Computed values

crystal & space group & functional & result \\
\hline
orthorhombic Y₃InO₆ & #36 & r2SCAN & spontaneous electric polarisation (Ps) 24.8 μC/cm²; upper bound on the polarization switching barrier 83.9 meV atom⁻¹; potential-well depth of the polar phase (upper limit) 83.9 meV atom⁻¹; intrinsic coercive field Ec (upper bound) 130 MV/cm; energy of the nonpolar reference structure relative to the polar phase 83.9 meV atom⁻¹ \\
Cs2LiY(BH4)6 & Fm-3 & r2SCAN & energy above the ground-state hull 0.0 meV atom⁻¹; cohesive energy 3.35 eV/atom; density ρ 2.19 g/cc \\